At the HSE06 level, CaFe2I6 (C2/m) shows an effective mass of electrons of 1.25 m0.
At the rVV10 level, TiSnPtS6 (R3) (+2.4% biaxial strain in the (0001) plane, other dimensions held) (remark: doubtful: the cells may differ in a second way, such as a distortion that only some of them made, so their differences needn't come from the stated change; without LO-TO splitting) shows a highest Γ-point phonon frequency of 308 1/cm.
According to PET-OMat-S (machine-learned potential), Hg6S3Se2Te (R3m) has a G_Hill of 14.67 GPa, a polycrystalline Young's modulus (Hill) of 39.40 GPa, a C11 of 61.84 GPa, a C12 of 33.66 GPa, a C13 of 28.02 GPa and a C33 of 73.88 GPa.
At the LDA level, boron nitride (Fmm2) shows a lowest zone-centre optic mode frequency (negative when imaginary) of 729.6 1/cm.